Computed values

compound & system & method & remark & computed average majority-spin Nb d-level energy in the gap above the valence-band edge [eV] & computed bottom of the Nb d level in the majority-spin channel within the bandgap, relative to the valence band maximum [eV] & computed majority-spin Nb d gap-level top, E − E$_{VBM}$ [eV] & occupation of the in-gap Nb d level in the majority-spin channel [%] & Nb weight of the majority-spin Nb d level in the band gap [%] \\
\hline
rutile GeO2 (P42/mnm) with Nb on 6.25% of the Ge sites (2.2×10²¹ cm⁻³) & periodic array of neutral dopants, at the undoped r2SCAN lattice, no spin-orbit coupling & r2SCAN & not checked against measurements & 2.47 & 2.36 & 2.55 & 100 & 79 \\